compound; symmetry; system; functional; LDA energy relative to the mixture of competing phases [meV atom⁻¹]
Mo5SiSb2; #140; compare: mixture; LDA against the same mixture; 222
Hf4NS; #194; compare: mixture; LDA against the same mixture; 31
Ra5Sc4O11; #9; compare: mixture; LDA against the same mixture; 46
K3Bi4Te8; #164; compare: mixture; LDA against the same mixture; 43
ZrPt5GaAl; I4mm; compare: mixture; LDA against the same mixture; 25
LiZn2GaO4; #7; compare: mixture; LDA against the same mixture; 1
Ag3Te2; #129; compare: mixture; LDA against the same mixture; 64